At the HSEsol level, InGa3Se4 in P3m1 shows a calculated lowest direct bandgap of 1.269 eV.
According to MACE-MPA-0 (machine-learned potential), trigonal Pt2Al3 in No. 164 (-1.6% (0001) biaxial strain) has a softest optical mode frequency at q = 0 (negative if unstable) of 102.7 cm^-1.
According to DFT (PBE), monoclinic Sr2MgTeO6 in No. 12 (remark: doubtful: it includes the strain energy of another functional's geometry) has a formation energy per atom of -2.30 eV per atom.
At the PET-MAD-S 1.6 (machine-learned potential) level, orthorhombic Na5LiS6 in No. 38 (+0.8% (010) biaxial strain) shows a mean atomic volume of 21.7 Å^3/atom.